{"formula": "Ba2Mo2PO5", "sg": "P4/mmm", "xc": "PBEsol", "near-Fermi-level density of states (DOS, window half-width ≈ 0.2 eV) [states/eV per atom]": 0.253, "G_VRH [GPa]": 88.24, "VRH Young's modulus [GPa]": 225.4, "C11 [GPa]": 295.4, "C12 [GPa]": 147.4, "C13 [GPa]": 71.24}